Simulation summary

a single Zn adatom at a close-packed step of V(110) was studied in r2SCAN+rVV10 (remark: the program warned about an electronic state), where its relative energy of the lower-edge step site (terrace = 0) equals -0.146 eV.

a single Rh adatom at an A step (with a square microfacet) of Pd(111) was studied in r2SCAN+rVV10 (remark: the adatom is metastable, as it's lower once it enters or rearranges the surface; the slab's magnetism may be an artefact), where its relative energy of the lower-edge step site (terrace = 0) equals -1.127 eV.

Within RPBE, a single Zn adatom at a densely packed step edge of W(110) is found to have a relative energy of the lower-edge step site (terrace = 0) of -0.439 eV.

Within RPBE, a single Cu adatom at an A step (with a square microfacet) of Zr(0001) (remark: the program warned about an electronic state; the slab's magnetism may be an artefact) is found to have a relative energy of the lower-edge step site (terrace = 0) of -0.398 eV.

a single Sb adatom at a close-packed step of Al(100) was studied in RPBE, where its relative energy of the lower-edge step site (terrace = 0) equals 0.031 eV.

a single Ir adatom at a triangular-microfacet step edge (B step) on the (0001) face of Hf was studied in PBEsol (remark: the adatom is metastable, as it's lower once it enters or rearranges the surface), where its relative energy of the lower-edge step site (terrace = 0) equals -0.729 eV.

a single In adatom at an A step (with a square microfacet) of Ag(111) was studied in r2SCAN+rVV10, where its relative energy of the lower-edge step site (terrace = 0) equals -0.579 eV.

Within RPBE, a single Bi adatom at an A step (with a square microfacet) of Cu(111) is found to have a relative energy of the lower-edge step site (terrace = 0) of -0.693 eV.

one adsorbed Ti atom at a B-type step (triangular, {111}-like step face) on Ti(0001) was studied in RPBE (remark: functionals disagree on its spin), where its relative energy of the lower-edge step site (terrace = 0) equals -0.727 eV.

a single Ta adatom at an A step (with a square microfacet) of Ir(111) was studied in PBEsol, where its relative energy of the lower-edge step site (terrace = 0) equals -1.601 eV.

a single In adatom at a triangular-microfacet step edge (B step) on the (0001) face of Ru was studied in r2SCAN+rVV10 (remark: the slab's magnetism may be an artefact), where its relative energy of the lower-edge step site (terrace = 0) equals -0.629 eV.

a single Ir adatom at a B step (with a triangular microfacet) of Re(0001) was studied in r2SCAN+rVV10, where its relative energy of the lower-edge step site (terrace = 0) equals -0.792 eV.

a single Ag adatom at an A step (with a square microfacet) of Pt(111) was studied in r2SCAN+rVV10 (remark: the slab's magnetism may be an artefact), where its relative energy of the lower-edge step site (terrace = 0) equals -0.694 eV.